Computed values

According to a mean-field microkinetic model on rev-vdW-DF2 (worse than guessing on published processes), thermal ALD of Ir on Ir(211) from Ir(C2H4)2Cp, then O2 (doses: 10 Pa for 2 s then 100 Pa for 10 s, with 5 s purges) (remark: this model missed its lab check; every site acts as a step edge in the model; the precursor already loosens a ligand as it lands; the model has no sink for the precursor's carbon, so any that stays limits growth; no growth of Ir, with solid C favoured; that may be false, as this functional puts deposition too far uphill; not yet steady) has a net Ir growth per cycle (100 °C) of 0.00 atoms/nm².